Formula & Case & Functional & Remark & Quadrupole coupling C_Q of ¹⁷O [MHz] & Field-gradient asymmetry η \\
\hline
amorphous InGaZnO4 & O atom (bonded to 1 In, 1 Ga and 2 Zn; 3.81 Å from the defect) at interstitial H (charge +1; as a hydroxyl; nearest metals Zn at 2.2 Å, In at 2.6 Å, Ga at 2.7 Å, In at 2.8 Å and Ga at 2.9 Å) & r²SCAN & such values missed their lab check; a learned potential made the glass & 1.93 & 0.85 \\